Calculated properties

Task: estimate the r2SCAN meta-GGA result for Ag substituting for Cu in KNa2Cu3P2 [R-3m] (1 in 12).
Answer: substitution energy E$_{sub}$ 0.2 eV

Task: estimate the SevenNet-0 (machine-learned potential) result for monoclinic ordered Mg$_{0.4}$Cd$_{0.6}$Se$_{0.3}$S$_{0.1}$Te$_{0.6}$ [#5].
Answer: heat of formation -0.7 eV per atom

Task: estimate the r2SCAN meta-GGA result for a neutral silicon monovacancy (site 3 of 11) in orthorhombic ordered Ge$_{0.0625}$Si$_{0.9375}$ [#25] (32-atom host supercell).
Answer: computed energy gap between occupied and unoccupied states 0.000 eV

Q: What does HSE06 hybrid DFT give for Sr2Bi2O2Te3 [C2/m]?
A: The computed largest spacing between adjacent energy levels near the Fermi level is 1.330 eV and the computed energy gap between occupied and unoccupied states is 1.330 eV.

Q: What does WC give for tetragonal Ag$_2$ZnGeSe$_4$ [#82]?
A: The computed energy gap between occupied and unoccupied states is 0.140 eV.

Q: What does rVV10 give for a neutral tin-on-selenium antisite defect (site 1 of 8) in trigonal Sn$_2$Pt$_3$S$_2$Se$_8$ [#156] (45-atom host supercell)?
A: The density of states within about 0.4 eV of the Fermi energy is 0.280 states/eV per atom.

Q: What does r2SCAN meta-GGA give for the (010) surface of Ni3Sn2Sb2 [Cm] (8.1 Å film)?
A: The density of states within about 0.2 eV of the Fermi energy is 0.521 states/eV per atom.

Task: estimate the PET-OMAD-S (machine-learned potential) result for the (110) surface of TiTaMoRh [F-43m] (11.1 Å film).
Answer: surface energy 2.5 J/m2

Task: estimate the DFT (PBEsol) result for the (100) surface of CrAs2 [C2/m] (15.3 Å film).
Answer: surface energy 1.1 J/m2

Task: estimate the vdW-DF3-opt2 result for Zr4C2SiSn [P-6m2].
Answer: density of states within about 0.4 eV of the Fermi energy 0.375 states/eV per atom

Q: What does HSE06 hybrid DFT give for iron at the germanium position in orthorhombic ordered Sn$_{0.5}$Ge$_{0.5}$O$_2$ [#65] (1-in-8 replacement) (remark: doubtful)?
A: The computed largest spacing between adjacent energy levels near the Fermi level is 1.383 eV.

Task: estimate the DFT (PBEsol) result for orthorhombic Lu$_3$Ru$_2$Ge$_3$ [#63].
Answer: density of states within about 0.4 eV of the Fermi energy 0.470 states/eV per atom

Task: estimate the DFT (PBEsol) result for silicon at the carbon position (site 4 of 4) in monoclinic ordered Ta$_{0.875}$Nb$_{0.125}$C [#10] (1-in-16 replacement).
Answer: substitution energy E$_{sub}$ 3.6 eV

Q: What does DFT-LDA give for 4H-Ag [#194]?
A: The density of states within about 0.4 eV of the Fermi energy is 0.282 states/eV per atom.

Q: What does DFT (PBEsol) give for a (001) film of Fe$_2$Pd$_6$Ag (~8 Å thick, indexed on the ordered crystal's axes, outermost Fe replaced by Mn)?
A: The E$_{vac}$ − E$_F$ is 4.2 eV.

Task: estimate the mBEEF result for orthorhombic Y$_3$AsS$_2$ (100) [#71] (5.9 Å thick film).
Answer: E$_{vac}$ − E$_F$ 2.9 eV

Task: estimate the MS0 result for hexagonal Sc$_3$PdAl$_3$Si$_2$ (10-10) [#189] (22.8 Å thick film) (remark: doubtful: it includes the strain energy of another functional's geometry).
Answer: surface energy 1.3 J/m2

Q: What does DFT (PBEsol) give for a neutral calcium monovacancy (site 1 of 2) in tetragonal ordered Ca$_4$As$_{2.5}$P$_{0.5}$ [#82] (28-atom host supercell, chemical potentials taken from the elemental phases)?
A: The formation energy is 2.8 eV.

Task: estimate the r2SCAN meta-GGA result for orthorhombic La$_2$AgCu [#26].
Answer: density of states within about 0.2 eV of the Fermi energy 0.684 states/eV per atom

Task: estimate the PET-OMAD-S+D3(BJ) (machine-learned potential) result for trigonal ordered Zr$_{0.5}$Ti$_{1.5}$CSe [#156].
Answer: shear modulus (VRH average) 130.0 GPa, isotropic Young's modulus in the Voigt–Reuss–Hill (VRH) scheme 312.1 GPa, elastic tensor component C$_{11}$ 311.0 GPa, elastic tensor component C$_{12}$ 90.87 GPa, elastic tensor component C$_{13}$ 104.2 GPa and elastic tensor component C$_{33}$ 349.3 GPa

Task: estimate the r²SCAN+rVV10 result for hexagonal CoAl$_3$ (0001) [#194] (15.0 Å thick film).
Answer: surface energy 1.9 J/m2

Q: What does DD-RSH-CAM give for a neutral oxygen monovacancy (site 3 of 3) in monoclinic CrHg$_5$O$_6$ [#15] (24-atom host supercell)?
A: The computed largest spacing between adjacent energy levels near the Fermi level is 1.864 eV and the computed energy gap between occupied and unoccupied states is 1.864 eV.

Q: What does r2SCAN meta-GGA give for Ta2O5 [C2/m] (remark: doubtful: it relaxed to a cell whose proportions differ from the given one's by over 8%)?
A: The Debye temperature from elastic constants is 268.5 K.

Q: What does MS-B86bl give for a 2D form of MnC2O6 [R-3] (4L)?
A: The ionization potential (IP) is 7.7 eV.